DFT results

Al₅Ti₂Zr (C2/m), neutral V_{Al} (next to 6 Al, 4 Ti and 2 Zr), 32-atom supercell, elemental reference states by GGA-PBEsol (remark: doubtful: it relaxed to a cell whose proportions differ from the given one's by over 8%) -> formation energy 2.63 eV
AlRu₆Ti₅ (Immm), neutral Ti_{Ru} (next to 2 Al and 6 Ti), 24-atom supercell, elemental reference states by MACE-MPA-0 (machine-learned potential) -> formation energy 1.72 eV
Ga₅Ti₃ (Pmmm), neutral V_{Ga} (site 4 of 4), Ga-rich environment, 32 atoms per supercell by N12 (remark: doubtful: it includes the strain energy of another functional's geometry) -> formation energy 2.37 eV
Hf3Zr2S6Te4 (P1), neutral Te vacancy (site 3 of 4), 30-atom cell, from the pure elements by HSE06+D3(BJ) (remark: doubtful: it includes the strain energy of another functional's geometry) -> formation energy 3.53 eV
GaIn₂Sc₂N₅ (R3m), neutral V_{N} (site 3 of 5), 30-atom supercell, elemental reference states by GGA-PBEsol -> formation energy 2.87 eV
lithium titanium pyrophosphate (P2₁), neutral V_{O} (site 6 of 7), 44-atom supercell, elemental reference states by MACE-MPA-0 (machine-learned potential) -> formation energy 4.01 eV
Al₆RhBa (P4/mmm), neutral V_{Ba}, 32-atom supercell, elemental reference states by r2SCAN meta-GGA (remark: doubtful) -> formation energy 3.19 eV
Cd₃Mg₂Se₂Te₃ (Imm2), neutral V_{Te} (next to 4 Mg), 30-atom supercell, elemental reference states by r2SCAN meta-GGA -> formation energy 3.97 eV
Zn7Al (P-6m2), neutral Al vacancy, 48-atom cell, Zn-rich by DFT-LDA (remark: doubtful: it includes the strain energy of another functional's geometry) -> formation energy 0.67 eV
Mn₃CrS₆ (R-3), neutral Fᵢ, 30-atom supercell, elemental reference states by OFR2 (remark: doubtful: it includes the strain energy of another functional's geometry) -> formation energy 0.04 eV
Au3Ag3In2 (P3m1), neutral In vacancy (next to 3 Ag and 6 In), 32-atom cell, from the pure elements by GGA-PBEsol -> formation energy -0.12 eV
Al₂Cu₉Y₃ (C2/m), neutral V_{Cu} (6-fold site), 28-atom supercell, elemental reference states by GGA-PBEsol -> formation energy 0.94 eV